DFT results

Q: What does v2-sregTM give for a (1 1 0) slab of Na5Cl4Br (#12) (15.1 Å film)?
A: The electron affinity is 1.95 eV.

Task: estimate the DFT-r2SCAN result for the (010) surface of brookite TiO2 (Pbca) (13.8 Å film).
Answer: electron affinity 5.40 eV
When TiO2 (phase not stated) is measured, the electron affinity is 4 eV.